DFT results

## In2PaTaO8 (Cmmm)
r2SCAN meta-GGA results
formation energy from the elements: -2.8 eV atom⁻¹

## Mg1 O7 V3 (Pnma)
r2SCAN+U results
closest V–O contact distance: 1.62 Å
closest Mg–O contact distance: 2.05 Å

## Ca1 N2 Ti1 (Pmmn)
GW (G0W0 from r2SCAN) results
quasiparticle residue at the top of the valence band: 0.74
QP weight at the CBM: 0.75

## Cs2 Se1 Te2 V1 (C2/m)
r2SCAN+rVV10 results
formation energy from the elements: -1.1 eV atom⁻¹

## NbTe2 (P63/mmc)
r2SCAN+rVV10 results
color coordinate L*: 68
CIELAB a*: -1
CIELAB b*: 1
metric chroma C*$_{ab}$: 2

## Al1 Ir3 La2 Si4 (P-4m2)
r2SCAN meta-GGA results
La 5d partial density of states at the Fermi level per eV per La atom: 0.66
La 4f partial density of states at the Fermi level per eV per La atom: 0.11
Ir 5d partial density of states at the Fermi level per eV per Ir atom: 0.55
Al 3p partial density of states at the Fermi level per eV per Al atom: 0.25
Si 3p partial density of states at the Fermi level per eV per Si atom: 0.37

## Sc4Ir2Cu3 (P-3m1)
r2SCAN meta-GGA results
computed band gap with SOC: 0.00 eV

## As2 Ra1 Sr2 (P-3m1)
r2SCAN + SOC results
valence-band spin splitting: 0.00 meV
spin-splitting coefficient α$_{VB}$: 0.00 eV Å
conduction-band spin splitting: 0.00 meV
coefficient α of the linear-in-k spin splitting in the conduction band: 0.00 eV Å